Relaxed structures from a DFT study of Cu on Al's site at the Al core of the 30° Shockley partial in AlAs (F-43m)

They can include metastable forms and reference structures, such as a clean host or a free molecule. Learned potentials proposed many of the starting structures, and made any amorphous part.

The defect in the perfect supercell (Al287As288Cu, charge -1, net moment 1 μB), relaxed in r2SCAN:
576
Lattice="20.8685 -19.675 0 20.8685 19.675 0 0 0 16.0646" pbc="T T T"
Al 23.183 -16.399 -0.001
As 23.185 -13.94 0.001
Al 18.548 -13.121 -0.001
Al 25.505 -13.116 0.003
As 18.548 -10.66 0.001
As 25.503 -10.659 0.005
Al 13.912 -9.839 -0.001
Al 20.868 -9.84 0.002
Al 27.824 -9.834 0.005
As 13.912 -7.379 0
As 20.866 -7.38 0.003
As 27.799 -7.38 0.018
Al 16.231 -6.558 0.001
Al 23.186 -6.56 0.004
As 9.275 -4.097 -0.001
As 16.23 -4.099 0.002
As 23.186 -4.1 0.003
As 30.134 -4.109 0
Al 11.593 -3.276 0
Al 18.55 -3.279 0.002
Al 25.508 -3.283 0.001
As 11.593 -0.817 0.002
As 18.55 -0.82 0.003
As 25.506 -0.822 0
Al 6.955 0.003 0
Al 13.912 0.005 0.003
Al 20.869 0 0.002
As 6.956 2.462 0.002
As 13.912 2.463 0.004
As 20.869 2.459 0.001
Al 9.275 3.286 0.003
Al 16.232 3.283 0.004
Al 23.188 3.279 -0.001
As 9.277 5.742 0.005
As 16.232 5.738 0.005
As 23.188 5.738 -0.001
Al 11.595 6.574 0.007
Al 18.549 6.562 0.002
As 11.603 9.024 0.011
As 18.551 9.018 0.001
Al 20.866 9.837 -0.001
Al 13.929 9.851 0.033
Al 19.705 -16.402 2.005
As 19.707 -13.941 2.007
As 26.665 -13.936 2.011
Al 15.071 -13.121 2.005
Al 22.026 -13.119 2.009
As 15.071 -10.66 2.007
As 22.026 -10.66 2.011
As 28.984 -10.656 2.014
Al 10.435 -9.838 2.005
Al 17.39 -9.84 2.009
Al 24.346 -9.839 2.013
As 10.435 -7.378 2.006
As 17.389 -7.379 2.01
As 24.336 -7.38 2.018
As 31.297 -7.378 2.011
Al 12.753 -6.557 2.008
Al 19.709 -6.56 2.011
Al 26.655 -6.56 2.02
Al 33.637 -6.601 1.954
As 5.796 -4.098 2.005
As 12.752 -4.098 2.009
As 19.708 -4.1 2.011
As 26.662 -4.1 2.012
As 33.614 -4.128 1.974
Al 8.114 -3.277 2.007
Al 15.071 -3.277 2.01
Al 22.029 -3.281 2.011
Al 28.987 -3.285 2.002
Al 35.927 -3.303 1.981
As 1.155 -0.823 2.003
As 8.115 -0.818 2.008
As 15.071 -0.818 2.011
As 22.028 -0.821 2.01
As 28.983 -0.823 2.005
As 35.935 -0.835 1.995
Al 3.473 -0.001 2.006
Al 10.433 0.004 2.01
Al 17.391 0.001 2.011
Al 24.348 -0.002 2.007
Al 31.308 -0.017 1.99
Al 38.25 -0.012 1.999
As 31.303 2.449 1.999
As 3.476 2.458 2.008
As 10.434 2.461 2.011
As 17.39 2.459 2.012
As 24.347 2.458 2.007
As 38.256 2.451 2.003
Al 5.795 3.281 2.01
Al 12.753 3.284 2.013
Al 19.709 3.28 2.01
Al 26.666 3.277 2.005
Al 33.621 3.27 2
As 12.754 5.739 2.015
As 19.71 5.738 2.01
As 26.666 5.738 2.005
As 33.621 5.733 2.003
Al 8.117 6.564 2.012
Al 15.077 6.55 2.021
Al 22.027 6.559 2.007
Al 28.984 6.557 2.004
As 15.082 8.996 2.031
As 22.029 9.017 2.006
As 28.985 9.017 2.005
Al 10.439 9.844 2.012
Al 17.389 9.836 2.013
Al 24.346 9.837 2.005
As 17.386 12.293 1.994
As 24.348 12.297 2.004
Al 19.699 13.11 2.002
Al 26.665 13.117 2.005
As 19.7 15.571 1.996
Al 22.017 16.391 2.001
As 20.867 -17.219 4.013
Al 23.185 -16.397 4.016
As 16.23 -13.941 4.013
As 23.187 -13.937 4.017
Al 18.549 -13.12 4.015
Al 25.507 -13.115 4.019
As 11.594 -10.659 4.013
As 18.549 -10.66 4.017
As 25.507 -10.657 4.021
Al 13.912 -9.839 4.015
Al 20.868 -9.839 4.019
Al 27.829 -9.836 4.022
As 13.912 -7.379 4.016
As 20.864 -7.38 4.021
As 27.825 -7.377 4.024
Al 9.276 -6.557 4.014
Al 16.23 -6.558 4.018
Al 23.184 -6.56 4.025
Al 30.151 -6.564 4.019
As 9.275 -4.098 4.015
As 16.23 -4.098 4.018
As 23.186 -4.1 4.02
As 30.143 -4.103 4.012
As 37.092 -4.106 3.999
Al 4.633 -3.279 4.013
Al 11.593 -3.277 4.017
Al 18.549 -3.279 4.019
Al 25.507 -3.281 4.018
Al 32.469 -3.299 3.985
As 4.636 -0.819 4.014
As 11.593 -0.818 4.018
As 18.549 -0.82 4.02
As 25.506 -0.82 4.016
As 32.462 -0.833 4.002
As 39.414 -0.825 4.008
Al 6.954 0.002 4.016
Al 13.912 0.003 4.02
Al 20.869 -0.001 4.018
Al 27.827 -0.003 4.012
Al 34.779 -0.012 4.003
As 6.956 2.461 4.018
As 13.912 2.461 4.022
As 20.869 2.458 4.018
As 27.825 2.458 4.013
As 34.78 2.451 4.009
Al 9.275 3.285 4.02
Al 16.233 3.277 4.024
Al 23.188 3.278 4.015
Al 30.145 3.273 4.007
Al 37.097 3.272 4.011
As 9.276 5.742 4.021
As 16.235 5.731 4.029
As 23.188 5.738 4.015
As 30.144 5.735 4.01
Al 11.597 6.565 4.023
Al 18.551 6.558 4.02
Al 25.506 6.558 4.013
Al 32.462 6.555 4.011
As 11.595 9.021 4.026
As 18.554 9.015 4.019
As 25.508 9.018 4.013
Al 13.918 9.838 4.024
Al 20.869 9.837 4.016
Al 27.825 9.838 4.012
As 13.906 12.294 4.009
As 20.869 12.296 4.01
As 27.827 12.298 4.012
Al 16.225 13.105 4.003
Al 23.185 13.116 4.011
As 23.184 15.576 4.009
Al 18.54 16.387 4.005
Al 20.863 19.67 4.011
Al 19.707 -16.399 6.022
As 19.709 -13.938 6.024
As 26.667 -13.934 6.028
Al 15.071 -13.12 6.021
Al 22.028 -13.117 6.026
As 15.071 -10.659 6.023
As 22.029 -10.657 6.027
As 28.987 -10.653 6.032
Al 10.435 -9.838 6.021
Al 17.39 -9.839 6.025
Al 24.35 -9.837 6.03
As 10.435 -7.378 6.022
As 17.388 -7.379 6.026
As 24.349 -7.378 6.031
As 31.304 -7.375 6.037
Al 12.753 -6.557 6.024
Al 19.707 -6.559 6.029
Al 26.673 -6.56 6.034
Al 33.628 -6.564 6.024
As 5.797 -4.097 6.021
As 12.752 -4.098 6.025
As 19.707 -4.1 6.027
As 26.666 -4.099 6.026
As 33.619 -4.102 6.007
Al 8.115 -3.276 6.023
Al 15.071 -3.277 6.027
Al 22.027 -3.28 6.027
Al 28.99 -3.285 6.022
Al 35.939 -3.289 6.011
As 1.158 -0.821 6.02
As 8.116 -0.817 6.024
As 15.071 -0.818 6.028
As 22.027 -0.82 6.026
As 28.984 -0.822 6.02
As 35.938 -0.825 6.015
Al 3.476 0 6.022
Al 10.434 0.005 6.026
Al 17.391 0 6.029
Al 24.347 -0.001 6.024
Al 31.306 -0.008 6.01
Al 38.255 -0.006 6.017
As 3.478 2.46 6.024
As 10.435 2.463 6.028
As 17.392 2.458 6.033
As 24.347 2.459 6.023
As 31.303 2.455 6.015
As 38.258 2.456 6.02
Al 5.797 3.283 6.026
Al 12.754 3.286 6.03
Al 19.71 3.279 6.027
Al 26.666 3.279 6.02
Al 33.622 3.273 6.017
As 12.754 5.743 6.033
As 19.712 5.736 6.027
As 26.666 5.739 6.021
As 33.621 5.735 6.019
Al 8.119 6.564 6.03
Al 15.074 6.563 6.033
Al 22.029 6.558 6.024
Al 28.985 6.558 6.018
As 15.073 9.02 6.038
As 22.032 9.016 6.023
As 28.985 9.018 6.02
Al 10.442 9.842 6.036
Al 17.391 9.837 6.026
Al 24.348 9.837 6.021
As 17.39 12.296 6.015
As 24.352 12.297 6.018
Al 19.707 13.114 6.017
Al 26.667 13.118 6.02
As 19.707 15.574 6.015
Al 22.023 16.394 6.018
As 20.869 -17.216 8.03
Al 23.187 -16.395 8.032
As 16.231 -13.938 8.03
As 23.189 -13.935 8.034
Al 18.55 -13.118 8.032
Al 25.509 -13.113 8.037
As 11.594 -10.658 8.03
As 18.55 -10.658 8.033
As 25.511 -10.654 8.038
Al 13.912 -9.838 8.031
Al 20.87 -9.838 8.035
Al 27.834 -9.832 8.044
As 13.911 -7.378 8.032
As 20.869 -7.378 8.035
As 27.833 -7.374 8.043
Al 9.275 -6.557 8.03
Al 16.23 -6.558 8.034
Al 23.19 -6.559 8.038
As 9.275 -4.097 8.031
As 16.23 -4.098 8.035
As 23.186 -4.099 8.034
As 30.145 -4.098 8.032
As 37.098 -4.101 8.022
Al 4.637 -3.277 8.029
Al 11.593 -3.275 8.033
Al 18.55 -3.279 8.036
Al 25.508 -3.281 8.033
Al 32.468 -3.284 8.021
As 4.638 -0.818 8.03
As 11.594 -0.816 8.035
As 18.55 -0.821 8.037
As 25.505 -0.82 8.031
As 32.461 -0.82 8.02
As 39.417 -0.822 8.026
Al 6.956 0.005 8.033
Al 13.912 0.007 8.037
Al 20.87 0 8.035
Al 27.826 -0.002 8.028
Al 34.78 -0.006 8.024
As 6.958 2.463 8.034
As 13.912 2.465 8.04
As 20.87 2.458 8.035
As 27.824 2.46 8.027
As 34.78 2.457 8.026
Al 9.277 3.288 8.037
Al 16.231 3.286 8.039
Al 23.189 3.279 8.032
Al 30.143 3.28 8.022
Al 37.099 3.276 8.028
As 9.278 5.746 8.039
As 16.231 5.744 8.044
As 23.189 5.738 8.032
As 30.143 5.74 8.026
Al 11.598 6.572 8.043
Al 18.551 6.56 8.034
Al 25.507 6.558 8.03
Al 32.463 6.556 8.028
As 11.597 9.028 8.049
As 18.553 9.016 8.033
As 25.508 9.018 8.03
Al 13.919 9.849 8.049
Al 20.87 9.837 8.03
Al 27.826 9.838 8.029
As 13.911 12.306 8.042
As 20.879 12.296 8.021
As 27.826 12.298 8.029
Al 16.232 13.112 8.027
Al 23.192 13.117 8.025
As 23.189 15.577 8.026
Al 18.546 16.391 8.025
Al 20.866 19.673 8.028
Al 30.161 -6.559 8.058
Al 19.708 -16.397 10.038
As 19.71 -13.937 10.04
As 26.67 -13.93 10.045
Al 15.072 -13.119 10.038
Al 22.029 -13.116 10.042
As 15.072 -10.658 10.039
As 22.03 -10.657 10.043
Al 10.435 -9.838 10.038
Al 17.391 -9.838 10.041
Al 24.352 -9.836 10.047
As 10.435 -7.377 10.039
As 17.39 -7.378 10.042
As 24.349 -7.377 10.045
Al 12.753 -6.557 10.04
Al 19.709 -6.559 10.043
As 5.797 -4.097 10.038
As 12.752 -4.097 10.041
As 19.709 -4.1 10.043
As 26.664 -4.098 10.04
As 33.618 -4.091 10.028
Al 8.115 -3.275 10.04
Al 15.071 -3.277 10.043
Al 22.029 -3.28 10.043
Al 28.986 -3.281 10.042
Al 35.937 -3.286 10.035
As 1.161 -0.818 10.037
As 8.117 -0.816 10.041
As 15.071 -0.817 10.044
As 22.029 -0.821 10.042
As 28.982 -0.818 10.034
As 35.94 -0.822 10.032
Al 3.478 0.003 10.039
Al 10.435 0.008 10.043
Al 17.391 0.002 10.044
Al 24.349 -0.002 10.04
Al 31.3 0.006 10.026
Al 38.256 -0.004 10.035
As 3.48 2.462 10.04
As 10.436 2.467 10.045
As 17.391 2.46 10.045
As 24.348 2.459 10.04
As 31.3 2.466 10.03
As 38.259 2.458 10.036
Al 5.799 3.286 10.043
Al 12.754 3.294 10.048
Al 19.71 3.281 10.043
Al 26.667 3.278 10.037
Al 33.622 3.276 10.034
As 19.711 5.738 10.042
As 26.666 5.738 10.037
As 33.622 5.738 10.036
Al 8.122 6.572 10.049
Al 22.028 6.559 10.04
Al 28.985 6.557 10.036
As 22.03 9.018 10.039
As 28.985 9.018 10.037
Al 17.391 9.842 10.04
Al 24.347 9.838 10.037
As 17.415 12.296 10.021
As 24.349 12.298 10.036
Al 19.721 13.116 10.029
Al 26.666 13.118 10.037
As 19.713 15.576 10.032
Al 22.027 16.396 10.035
As 28.994 -10.646 10.053
Al 31.318 -9.815 10.066
As 31.319 -7.359 10.072
Al 26.673 -6.559 10.052
Al 33.656 -6.554 10.091
As 12.753 5.753 10.054
Al 15.072 6.578 10.053
As 15.069 9.036 10.065
As 20.869 -17.216 12.046
Al 23.187 -16.394 12.048
As 16.231 -13.938 12.046
Al 18.549 -13.119 12.048
As 11.594 -10.658 12.046
As 18.55 -10.658 12.049
Al 13.912 -9.838 12.047
As 13.912 -7.378 12.048
Al 9.275 -6.557 12.047
Al 16.231 -6.558 12.05
As 9.275 -4.097 12.048
As 30.142 -4.092 12.043
As 37.106 -4.106 12.034
Al 4.636 -3.277 12.046
Al 11.593 -3.275 12.049
Al 32.463 -3.265 12.042
As 4.639 -0.817 12.047
As 25.506 -0.821 12.048
As 32.455 -0.802 12.029
As 39.419 -0.821 12.042
Al -0.003 -0.001 12.045
Al 6.957 0.006 12.049
Al 27.828 -0.003 12.046
Al 34.778 -0.007 12.042
As 27.825 2.459 12.045
As 34.781 2.457 12.042
Al 23.189 3.279 12.048
Al 30.144 3.277 12.043
Al 37.098 3.275 12.045
As 23.188 5.738 12.048
As 30.144 5.738 12.044
Al 25.506 6.558 12.046
Al 32.462 6.556 12.045
As 18.552 9.019 12.049
As 25.507 9.018 12.046
Al 20.867 9.839 12.046
Al 27.825 9.838 12.045
As 20.873 12.298 12.044
As 27.826 12.298 12.046
Al 16.234 13.102 12.024
Al 23.187 13.117 12.045
As 23.188 15.577 12.044
Al 18.544 16.392 12.04
As 23.19 -13.935 12.05
Al 25.51 -13.111 12.053
As 25.512 -10.653 12.055
Al 20.869 -9.838 12.051
Al 27.835 -9.826 12.063
As 20.867 -7.379 12.051
As 27.834 -7.369 12.057
Al 23.188 -6.56 12.052
Al 30.173 -6.556 12.108
As 16.23 -4.098 12.05
As 23.187 -4.1 12.05
Al 18.55 -3.279 12.051
Al 25.509 -3.282 12.05
As 11.594 -0.816 12.05
As 18.55 -0.82 12.051
Al 13.912 0.006 12.052
Al 20.87 0 12.05
As 6.96 2.466 12.051
As 13.913 2.464 12.053
As 20.869 2.459 12.05
Al 9.279 3.294 12.053
Al 16.232 3.285 12.053
As 16.232 5.742 12.055
As 9.284 5.753 12.056
Al 11.601 6.596 12.063
Al 18.55 6.563 12.05
As 11.607 9.054 12.078
Al 13.924 9.915 12.081
As 13.933 12.363 12.108
As 33.589 -4.167 13.988
Al 35.889 -3.328 14.027
As 35.931 -0.847 14.044
Al 31.305 -0.007 14.048
Al 38.245 -0.016 14.049
As 17.392 12.297 14.047
As 19.707 15.573 14.049
Al 19.704 -16.402 14.054
As 19.707 -13.941 14.056
As 26.671 -13.93 14.06
Al 15.071 -13.12 14.054
Al 22.027 -13.119 14.058
As 15.071 -10.659 14.055
As 22.027 -10.659 14.059
As 29.001 -10.641 14.068
Al 10.435 -9.838 14.054
Al 17.39 -9.839 14.057
Al 24.348 -9.838 14.061
Al 31.32 -9.761 14.086
As 10.435 -7.378 14.055
As 17.389 -7.379 14.058
As 24.343 -7.379 14.06
As 31.344 -7.315 14.106
Al 12.753 -6.557 14.056
Al 19.709 -6.559 14.059
Al 26.666 -6.562 14.062
Cu 33.622 -6.566 14.06
As 5.797 -4.097 14.054
As 12.753 -4.098 14.057
As 19.709 -4.1 14.059
As 26.664 -4.1 14.058
Al 8.115 -3.276 14.056
Al 15.072 -3.277 14.058
Al 22.029 -3.281 14.059
Al 28.99 -3.285 14.054
As 1.158 -0.821 14.053
As 8.116 -0.817 14.057
As 15.071 -0.818 14.059
As 22.028 -0.821 14.058
As 28.983 -0.821 14.053
Al 3.476 0.001 14.055
Al 10.434 0.006 14.058
Al 17.391 0.002 14.059
Al 24.349 -0.002 14.056
As 38.255 2.449 14.052
As 3.48 2.461 14.056
As 10.436 2.465 14.06
As 17.391 2.46 14.06
As 24.347 2.458 14.056
As 31.302 2.457 14.051
Al 5.798 3.286 14.058
Al 12.754 3.291 14.061
Al 19.71 3.281 14.058
Al 26.667 3.278 14.054
Al 33.621 3.273 14.051
As 12.755 5.747 14.064
As 19.71 5.739 14.058
As 26.666 5.738 14.054
As 33.621 5.736 14.053
Al 8.123 6.577 14.063
Al 15.074 6.573 14.062
Al 22.027 6.559 14.056
Al 28.984 6.557 14.053
As 15.072 9.023 14.072
As 22.029 9.018 14.055
As 28.985 9.018 14.053
Al 17.386 9.843 14.057
Al 24.346 9.838 14.054
As 24.349 12.297 14.053
Al 19.701 13.111 14.052
Al 26.665 13.118 14.054
Al 22.021 16.393 14.052
As 37.078 -4.127 16.038
Al 32.47 -3.331 16.002
As 32.461 -0.849 16.047
Al 34.774 -0.02 16.048
As 13.879 12.265 16.004
Al 16.176 13.075 16.047
As 20.865 -17.222 16.062
As 16.229 -13.943 16.062
As 11.594 -10.659 16.062
Al 9.275 -6.557 16.063
Al 30.124 -6.575 16.058
Al 4.634 -3.279 16.062
As 4.637 -0.819 16.063
As 39.41 -0.833 16.056
Al 27.827 -0.004 16.061
As 34.778 2.447 16.057
As 27.824 2.458 16.062
Al 30.144 3.275 16.059
Al 37.095 3.27 16.059
As 30.143 5.737 16.061
Al 25.506 6.558 16.062
Al 32.462 6.555 16.061
As 25.507 9.018 16.062
Al 27.825 9.838 16.061
As 20.87 12.296 16.06
As 27.826 12.298 16.062
Al 23.185 13.116 16.061
As 23.186 15.575 16.06
Al 18.522 16.377 16.051
Al 20.858 19.667 16.059
